Computed values

rhombohedral potassium strontium hydride KSrH3 (R3c, No. 161)
functional: HSE06
calculated energy band gap: 4.2 eV